DFT results

At the r²SCAN level, the (10-11) surface of SrIrTeO6 [P312] (ending in O over O and Te) shows a work function of 5.17 eV.
According to r²SCAN, the random-alloy phase of (AlxAs1−x)2O3 (x = 0.9375) [R-3c, No. 167] (remark: The semilocal gap was 0.10 eV narrower at other k-points than at the end members' valleys, so the gap is too wide by about that) has a volume of 8.7 Å³ per atom.
At the r²SCAN level, the (001) surface of TaVO5 [P4/n] (ending in O (out of 5 O) over Ta, 4 O (out of 5 O) and 2 V, from the bulk band edges) shows an electron affinity of 6.93 eV.
According to r2SCAN with HSE06 band edges, a substitutional F impurity at the O site (F_O) in Hf2N2O [P1, No. 1] (at (0.52, 0.99, 0.7) on Wyckoff site 1a, growth optimized to form this defect) has a formation energy with Fermi level in mid gap of 0.07 eV.
At the r2SCAN with HSE06 band edges level, a substitutional Pr impurity at the La site (Pr_La) in La2O4Sr [Fd-3m, No. 227] (under the most favorable growth conditions for the defect) shows a formation energy with Fermi level at valence band top (charge 0) of -0.05 eV.
At the r²SCAN level, a (001)-oriented β-As2BaZn2 surface (terminated by half a plane of Ba, with As beneath) shows a tensile surface stress averaged over directions of -0.6 N/m.
At the r²SCAN level, a dilute Mn impurity in CaNi4Sn2 [I4/mcm, No. 140] (remark: it replaces Sn) shows a heat of solution at saturation of 0.70 eV, a change of volume of -6.1 Å³ per solute atom and a solute moment of 3.8 μB.
At the HSE level, a (110)-oriented kesterite-type Ag2GeS4Zn surface (terminated by half a plane of AgZn, with S beneath, from the bulk band edges) shows an electron affinity of 4.22 eV.
At the r2SCAN+rVV10 with HSE06 band edges level, a vacant S site (Va_S) in Al2Cu2STe3 [C2, No. 5] (under the most favorable growth conditions for the defect) shows a formation energy with Fermi level in mid gap of 2.02 eV.
According to r2SCAN with HSE06 band edges, a vacant Li site (Va_Li) in dilithium peroxide [P-62m, No. 189] (Wyckoff position 3g (0.64, 0, 0.5), in equilibrium with the host's decomposition products) (remark: further charges may be stable) has a formation energy with Fermi level at valence band top (charge 0) of 0.07 eV and a formation energy with Fermi level at valence band top (charge -1) of 1.94 eV.
According to DD-RSH-CAM, a substitutional Br impurity at the O site (Br_O) in anatase titanium(IV) oxide [I4_1/amd, No. 141] (remark: further charges may be stable) has an emission width at 300 K (hole capture at charge 0) of 0.72 eV.
According to r²SCAN, FeNb4P [P4/mcc, No. 124] has a net moment of 0.21 μB per atom.
According to HSE, a substitutional Ho impurity at the Cd site (Ho_Cd) in CdK2O2 [Pbcn, No. 60] (remark: 4f levels left out) has a transition level above valence band (+1/0) of 2.67 eV and a transition level below conduction band (+1/0) of 0.06 eV.
According to r2SCAN+rVV10, Cl7Nb3Te [P-3m1, No. 164] has a volume of 23.6 Å³ per atom.
According to r2SCAN+rVV10, a (100)-oriented La6S3Se2Si surface [C2/m, No. 12] (La2SeS-terminated, with La2SiS beneath) has a surface energy of 0.67 J/m².
At the r²SCAN level, the (010) surface of AgGaO2 [Pna21] (ending in O over AgGa) shows an outer atoms move out from slab middle (O) of 0.23 Å.